Computed values

silicon oxidation by aqueous H2SO5 in the cluster approximation (Si-Si bond of SiH(OH)2-SiH3) (3 further explicit waters, etchant at 1 mol/L, its parts already together, an alternative to the lowest path found, multistep oxidation) was studied in ωB97M-V/C-PCM//B3LYP-D4 (remark: this method missed its lab check), where its Gibbs energy of activation at 25 °C taken as the largest increase from the reactants or any preceding minimum equals 94.7 kJ/mol.
Within ωB97M-V/SMD//B3LYP-D4, the aqueous W–O cleavage reaction between NH2OH (reacting at its O site) and WO2(OH)-OWO2OH (a molecular model of WO3) (3 further explicit waters, etchant at 1 mol/L, a path on which the metal first binds the new group) (remark: this method missed its lab check; the metal has fewer neighbors than in many solids, so may react far more easily than its film; the metal may hold too few waters; ωB97M-V's barriers on metals are below measured ones; forms with a further bridge, which can be much lower, were left out) is found to have a Gibbs energy of activation at 25 °C taken as the largest increase from the reactants or any preceding minimum of 41.8 kJ/mol and a log10 k (Eyring, per bond, k in s⁻¹, 25 °C, 1 M etchant) of 5.5.
Within LC-ωPBE-D3(BJ)/SMD//B3LYP-D4, acid hydrolysis of the Zn–Se bond in the ZnSe cluster model Zn(OH)(H2O)2-SeH by aqueous H3O⁺ (3 further explicit waters, etchant at 1 mol/L, hydrolysis) (remark: this method missed its lab check; the metal has fewer neighbors than in many solids, so may react far more easily than its film; the metal may hold too few waters; ωB97M-V's barriers on metals are below measured ones) is found to have a Gibbs energy of activation at 25 °C taken as the largest increase from the reactants or any preceding minimum of 51.3 kJ/mol and a log10 k (Eyring, per bond, k in s⁻¹, 25 °C, 1 M etchant) of 3.8.
Within ωB97M-V/C-PCM//B3LYP-D4, Zn–O cleavage by HF(aq) in Zn(OH)(H2O)2–OGa(OH)2(H2O) (In, Ga, Zn or Sn oxide model cluster, e.g. for IGZO or ITO) (3 further explicit waters, etchant at 1 mol/L, a path on which the metal first binds the new group) (remark: this method missed its lab check; the metal has fewer neighbors than in many solids, so may react far more easily than its film; the metal may hold too few waters; ωB97M-V's barriers on metals are below measured ones; forms with a further bridge, which can be much lower, were left out) is found to have a Gibbs energy of activation at 25 °C taken as the largest increase from the reactants or any preceding minimum of 35.1 kJ/mol and a log10 k (Eyring, per bond, k in s⁻¹, 25 °C, 1 M etchant) of 6.6.
Within PBE0-D3(BJ)/SMD//B3LYP-D4, the aqueous cleavage of the Si-Ge bond of Si(OH)F2-GeH3 (a cluster model of SiGe) by HF2⁻ (3 further explicit waters, etchant at 1 mol/L, associative path) (remark: this method missed its lab check; ωB97M-V's barriers for Ge and SiGe are far above those from measured etch rates) is found to have a Gibbs energy of activation at 25 °C taken as the largest increase from the reactants or any preceding minimum of 41.8 kJ/mol and a log10 k (Eyring, per bond, k in s⁻¹, 25 °C, 1 M etchant) of 5.5.
Within ωB97M-V/C-PCM//B3LYP-D4, the aqueous cleavage of the Si-O bond of Si(OSi(OH)3)F2-OSi(OH)3 (a cluster model of SiO2) by HF2⁻ (3 further explicit waters, etchant at 1 mol/L, an alternative to the lowest path found, associative path) (remark: this method missed its lab check; rough, as a constrained structure stands in for a saddle) is found to have a Gibbs energy of activation at 25 °C taken as the largest increase from the reactants or any preceding minimum of 30.8 kJ/mol.
the cleavage of the Si-N bond in Si(NH2)F2-NHSiH3 (Si3N4 cluster model) by aqueous HF in the presence of H3PO4 (3 further explicit waters, etchant at 1 mol/L, its parts already together, an alternative to the lowest path found, associative path) was studied in PBE0-D3(BJ)/SMD//B3LYP-D4 (remark: this method missed its lab check; ωB97M-V's Si-N barriers are far below those from measured etch rates), where its Gibbs energy of activation at 25 °C taken as the largest increase from the reactants or any preceding minimum equals 82.3 kJ/mol.
the aqueous cleavage of the Si-O bond of Si(CH2CH2CF3)(CH3)2-OSiH3 (a cluster model of a silylated oxide or low-k film) by OH⁻ (3 further explicit waters, etchant at 1 mol/L, associative path) was studied in r2SCAN-D4/SMD//B3LYP-D4 (remark: this method missed its lab check), where its Gibbs energy of activation at 25 °C taken as the largest increase from the reactants or any preceding minimum equals 70.9 kJ/mol and its log10 k (Eyring, per bond, k in s⁻¹, 25 °C, 1 M etchant) equals 0.4.